Q: What does DFT-r2SCAN give for TiVNi$_2$Si$_4$ in P4/mmm (ordered, space group P4/mmm, 67% unlike pairs)?
A: The volume is 12.1 Å³ per atom.